We ran HSE06 on orthorhombic Gd$_{2}$HfO$_{5}$ (No. 63) and found that its free path beyond which half of the heat is carried at 300 K by the Boltzmann equation in HSE06 is 57.0 nm and its share of the heat-carrying phonons' scattering that is by four-phonon collisions at 300 K by the Boltzmann equation in HSE06 is 5.0 %. We ran HSE06 on monoclinic MnRh$_{2}$O$_{4}$ (No. 10) and found that its free path beyond which half of the heat is carried at 300 K by the Boltzmann equation in HSE06 is 10.4 nm and its share of the heat-carrying phonons' scattering that is by four-phonon collisions at 300 K by the Boltzmann equation in HSE06 is 16.9 %. We ran HSE06 on LiPtAsO5 (C2/c) and found that its free path beyond which half of the heat is carried at 300 K by the Boltzmann equation in HSE06 is 80.7 nm, its mean lattice thermal conductivity with one isotope of each element at 300 K by the Boltzmann equation in HSE06 is 23.48 W/(m K) and its share of the heat-carrying phonons' scattering that is by four-phonon collisions at 300 K by the Boltzmann equation in HSE06 is 3.7 %. We ran HSE06 on orthorhombic InWO$_{4}$ (No. 65) and found that its free path beyond which half of the heat is carried at 300 K by the Boltzmann equation in HSE06 is 41.9 nm, its share of the heat-carrying phonons' scattering that is by four-phonon collisions at 300 K by the Boltzmann equation in HSE06 is 5.5 % and its rise in the lattice thermal conductivity in HSE06 at 300 K with one isotope of each element is 0.5 %. When AgNi2TeO6 (P1) is calculated with HSE06, the free path beyond which half of the heat is carried at 300 K by the Boltzmann equation in HSE06 is 40.7 nm and the share of the heat-carrying phonons' scattering that is by four-phonon collisions at 300 K by the Boltzmann equation in HSE06 is 9.4 %. We ran HSE06 on RbCrVO3F3 (P3) and found that its free path beyond which half of the heat is carried at 300 K by the Boltzmann equation in HSE06 is 9.9 nm and its share of the heat-carrying phonons' scattering that is by four-phonon collisions at 300 K by the Boltzmann equation in HSE06 is 12.0 %.